| Formula | Space group | Case | Method | Remark | CBM depth below vacuum [eV] |
|---|---|---|---|---|---|
| orthorhombic vanadium sesquioxide (V<sub>2</sub>O<sub>3</sub>) | Iba2, #45 | (0 1 1) facet, terminated by VO<sub>2</sub> over V<sub>2</sub>O<sub>2</sub>, from the bulk band edges | r2SCAN+U | - | 3.4 |
| (1 0 0)-oriented half-Heusler LiAlSi surface | - | terminated by LiAl over Si, from the bulk band edges | r²SCAN | - | 3.0 |
| Co2Mn3O8 | Pmn21 | (100) surface, ending in O over O (out of MnO), Mn (out of MnO) and Co2MnO4, from the bulk band edges | r2SCAN+U | - | 4.3 |
| (0 0 1)-oriented monoclinic Ba1 Fe1 O6 Te1 surface | C2, #5 | terminated by a half layer of Ba over O, from the bulk band edges | HSE | - | 2.4 |
| (0 0 1)-oriented monoclinic B1 H1 O4 Zn2 surface | P2<sub>1</sub>, #4 | terminated by H over O, from the bulk band edges | r²SCAN | - | 3.5 |
| (0 0 1)-oriented orthorhombic Bi1 Li1 Sr1 surface | Pnma, #62 | terminated by Sr over Bi, from the bulk band edges | HSE | - | 1.2 |
| Ti3Ni4Sb4 | I-42m | (110) surface, ending in Ni over Ti2Sb2, from the bulk band edges | r²SCAN | - | 4.0 |
| monoclinic thulium pentaphosphide (TmP<sub>5</sub>) | P2<sub>1</sub>/m, #11 | (0 1 0) facet, terminated by a half layer of TmP over P, from the bulk band edges | HSE | 4f levels left out | 4.5 |
| (0 0 1)-oriented monoclinic Mo1 O6 Sr3 surface | P2<sub>1</sub>/c, #14 | terminated by O over O and SrMo, from the bulk band edges | r²SCAN | - | 2.8 |
| (1 0 0)-oriented tetragonal Al1 In2 P3 surface | I-4m2, #119 | terminated by Al1 In2 P3 over Al1 In2 P3, from the bulk band edges | HSE | - | 3.6 |
| Cu2CoSnSe4 | I-42m | (001) surface, ending in half a plane of Cu over 2 Se, from the bulk band edges | r²SCAN | - | 4.6 |
| (0 0 1)-oriented monoclinic Cr2 Ga1 O8 Rb1 surface | C2/m, #12 | terminated by a half layer of Rb over O, from the bulk band edges | r²SCAN | - | 2.9 |